tetragonal TaRhCu in I4mm, No. 107 by PET-OMAD-S (machine-learned potential) => second-order elastic constant C11 221.4 GPa, second-order elastic constant C12 242.2 GPa, second-order elastic constant C13 148.0 GPa, second-order elastic constant C33 389.2 GPa, second-order elastic constant C44 87.52 GPa, highest Γ-point phonon frequency of the simulation cell 226.9 cm^-1
tetragonal Ti₄CrWAl₄ in P4/m, No. 83 by PET-OMat-S (machine-learned potential) => second-order elastic constant C11 123.6 GPa, second-order elastic constant C12 84.68 GPa, second-order elastic constant C13 92.54 GPa, second-order elastic constant C33 140.8 GPa, second-order elastic constant C44 90.12 GPa, highest Γ-point phonon frequency of the simulation cell 417.5 cm^-1